crystal, symmetry, case, method, magnetic moment [Bohr magnetons per atom]
NbTiO4, P21/c, -, SCAN, 0.17
NbO4Ru, "Cmmm, no. 65", "(100) biaxial strain, ε∥ = +2.4%, ε⊥ = 0", LAK, 0.17